Computed values

Y4Ag2ZnAl (10-10) in R-3m, t_film = 7.3 Å | r2SCAN+SOC (remark: doubtful: it includes the strain energy of another functional's geometry) | E_surf 1.26 J m⁻²
LaRhGa (100) in P4/nmm, t_film = 10.7 Å | r2SCAN+D3(BJ)+SOC | E_surf 1.29 J m⁻²